| Crystal | Space group | Case | Method | Average DOS within approximately ±0.4 eV of the Fermi level [states/eV per atom] |
|---|---|---|---|---|
| Ta$_2$V$_3$Sn | P6$_3$/mmc, no. 194 | Ga at the Sn position, 25% Ga | MS-PBEl | 1.107 |
| Ba$_2$SrPt$_7$B$_2$ | C2/m, no. 12 | - | PBEsol | 0.248 |
| CaY$_2$Au$_2$CuIn$_3$ | Cm, no. 8 | Pd at the Au position, 1 in 6 | PBEsol | 0.491 |
| Sc$_2$ZrNiCu$_2$Al$_3$ | Amm2, no. 38 | - | vdW-DF3-opt1 | 0.585 |